DFT results

[r2SCAN] NiGa on BAs(110): interface energy = 1.19 J/m²